First-principles data

Formula, Space group, Case, Theory, Remark, Result
"cyclo[C(CH₃)(SiI)CHCHCHCH]/HfSi(210) (Si termination, b < c < a)", -, -, rev-vdW-DF2, "some starts fell apart, so it may be short-lived", length of the Si–I bond in the adsorbed state 2.85 Å
Be atom inserted into amorphous Ni₆₀Nb₄₀, -, "initially placed in the largest voids and relaxed, averaged over sites", PBEsol on r2SCAN geometries, not checked against measurements; a learned potential made the glass, solution energy with respect to elemental bulk Be -0.33 eV
4H-SiC, "P6₃mc, #186", "Ca_{Si} center, 4H, site Si_k, q = +1, 2S = 3", PBEsol (partly with r2SCAN force constants) + T-matrix, "not checked against measurements; the defect's scattering is probably a little low; a charged defect's resonance can depend on the cell's size; leaves out scattering by the defect's spin or reorientation; from a small supercell, whose images affect the defect strongly", "first (lowest) phonon-scattering resonance frequency, from phase shifts, whether sharp or broad 3.9 THz"
amorphous In-Zn oxide (In:Zn = 1:3), -, "In atom (bonded to 6 O; 3.90 Å from the defect) at interstitial H (charge -1; as H on metal; nearest metals Zn at 1.7 Å, In at 1.9 Å, Zn at 2.2 Å, In at 2.5 Å and Zn at 2.9 Å)", HSE06 on r2SCAN geometries, "such values missed their lab check, which had only other elements; a learned potential made the glass; usually not the lowest form at this charge", ¹¹⁵In nuclear quadrupole coupling constant (C_Q) -224 MHz
H_O in a-GaSnO (Ga:Sn = 1:1), -, -, hybrid DFT (HSE06), a learned potential made the glass; not checked against measurements, "σ over sites of the lowest single-hop barrier for metal-bonded H to hydroxyl, charge +1 0.20 eV"
"V_O near the SiO₂/Si₀.₇₅Ge₀.₂₅(001) interface, Si₀.₇₅Ge₀.₂₅ strained to Si", -, "2.0 Å into the amorphous SiO2 from interface 1, total charge 0, reaction: Si-Si + HF → Si-F + H-Si", r2SCAN+rVV10, one path at one site in one model; may include a change elsewhere in the stack; not checked against measurements, Ea (forward) 1.07 eV; reverse energy barrier 2.50 eV; reaction energy (negative = exothermic) -1.44 eV
a-GaZnO (Ga:Zn = 1:2), -, "Zn atom (bonded to 4 O; 2.95 Å from the defect) at interstitial H (charge -1; as a hydroxyl; nearest metals Zn at 2.4 Å, Zn at 2.4 Å, Zn at 2.7 Å, Zn at 2.9 Å and Ga at 3.3 Å)", DFT (r2SCAN), "such values missed their lab check; a learned potential made the glass; metals trap two of the electrons, and in HSE06 such forms are almost never as stable as charge +1; includes a lasting rearrangement of the glass", ⁶⁷Zn quadrupolar coupling constant C_Q 18.2 MHz; asymmetry parameter of the nuclear quadrupole interaction 0.80
amorphous In-Ga-Zn oxide (In:Ga:Zn = 1:1:2), -, "O atom (neighbours Ga at 1.82 Å (which has 4 O), Zn at 1.93 Å (4 O), Ga at 1.93 Å (4 O); 2.91 Å from the defect) at an O vacancy (charge 0; the missing O was bonded to 2 In and 1 Ga; nearest metals Ga at 1.5 Å, In at 1.7 Å, In at 2.2 Å, Ga at 3.3 Å and Ga at 3.5 Å)", r2SCAN with a full core hole, such values missed their lab check; a learned potential made the glass, change in oxygen K-edge X-ray absorption onset energy from that of the same atom without the defect -0.44 eV; O K-edge absorption centroid shift relative to the same atom without the defect 0.27 eV
monoclinic HfO₂, "P2₁/c, #14", "Nb_{Hf}-In_{Hf} associate, charge -1, spin 1/2, about C1 symmetry, nucleus: Nb with 7 O at 1.94 to 2.27 Å, part of the defect and with the most spin", hybrid DFT (HSE06), -, atomic spin population (Voronoi partitioning) 0.773 electrons; s-projected spin magnetization within the atom's PAW sphere 0.006 electrons; Np↑ − Np↓ in the atom's PAW sphere 0.007 electrons; d-projected spin magnetization within the atom's PAW sphere 0.755 electrons
2H-MoS2, P63/mmc, "W on Mo's site next to a vacancy of S, 2H polytype, at the measured lattice, charge 0, atom: W with 5 S at 2.36 to 2.39 Å, part of the defect", r2SCAN ΔSCF, "such values missed their lab check, which had only other elements", ΔEB(W 4f) relative to W_Mo (q = 0) -0.11 eV; initial-state W 4f binding-energy shift with respect to the W_Mo defect with charge 0 -0.02 eV; final-state component of the W 4f CLS (vs. W_Mo with q = 0) -0.09 eV
a-InGaO (In:Ga = 1:5), -, "Ga atom (bonded to 4 O; 3.39 Å from the defect) at an O vacancy (charge 0; the missing O was bonded to 2 In and 2 Ga; nearest metals Ga at 1.0 Å, Ga at 2.2 Å, In at 2.2 Å, In at 2.8 Å and Ga at 3.2 Å)", DFT (r2SCAN), such values missed their lab check; a learned potential made the glass, gallium-71 quadrupolar coupling C_Q -8.4 MHz; asymmetry parameter of the nuclear quadrupole interaction 0.84
hexagonal BN, -, "V_{B}-Mg_{B} associate, at the measured lattice, charge -2, atom: Mg with 4 N at 1.89 to 2.47 Å, part of the defect", PBEsol ΔSCF on r2SCAN geometries, "such values missed their lab check, which had only other elements; the frozen core may make Mg's shifts 10 to 20% too large", ΔEB(Mg 2p) relative to Mg_B (q = -1) 0.02 eV
the reaction Rh(Me-amd)(CO)2* → Rh(Me-amd)(CO)* + CO* on Rh(111) precovered with 1.9 Me-amd per nm², -, "1.57 nm² cell, Me-amd: N,N'-dimethylacetamidinate", optB88-vdW//rev-vdW-DF2, the same calculation in rev-vdW-DF2 missed its lab check on clean surfaces' barriers, "forward activation barrier from the adsorbed reactant 0.32 eV; transition-state level on the energy profile, with the gas-phase reactant as zero -3.12 eV"
hydroxylated wurtzite ZnO(0001) surface with 5.6 OH per nm² in bridge sites, -, "N atom (in C6H16NSi; bonded to 2 C and Si) of reacted SiH3(NiPr2) (split into C6H16NSi (on O) and H (on Zn)), coverage 0.92 × 10¹⁴ cm⁻²", PBEsol ΔSCF on r2SCAN+rVV10 geometries, "its lab check passed, but had no case like this; the slab has an unscreened polarization field; the slab's own field lowers the top's lines by roughly 0.2 eV against the substrate's; other products may be lower", binding energy Eb of the nitrogen 1s level with respect to the vacuum level of the surface without adsorbates (calibrated to one measured line) 401.74 eV
bare Cu(110) surface, -, "ordered monolayer of the carboxylic acid C9H18O2 (R-COOH → RCOO* + ½ H2, R = octyl), 4.46 molecules per square nanometre, with 2 in the computational cell", BEEF-vdW on rev-vdW-DF2 geometries, not checked against measurements, work function Φ of the uncoated substrate 4.65 eV
AlH3(N(CH3)3) adsorbed on Al-terminated θ-CuAl2(001) precovered with 3.3 (Cp) per nm², -, 1.83 nm² surface supercell, rev-vdW-DF2, the surface itself rearranges; an adsorbed state may be short-lived; the search may have missed a lower arrangement of the layer, Bader net charge Q_ads -0.62 e; change in work function due to adsorption -0.18 eV; largest harmonic frequency of the adsorbed species 3085 cm-1